Ge<sub>4</sub>SeF<sub>6</sub> in R3 by rev-vdW-DF2 -> effective mass of electrons 0.90 m_e